Simulation summary

* AlGaP2 (P-4m2), neutral antisite P on the Al sublattice (site 1 of 2), 24-atom host supercell, chemical potentials taken from the elemental phases: PET-OMat-S (machine-learned potential) defect formation enthalpy ΔHf 2.95 eV
* CuZr2 (C2/m), (110) surface, 9.0 Å thick: r²SCAN+D3(BJ)-ATM density of states within about 0.2 eV of the Fermi energy 1.045 states/eV per atom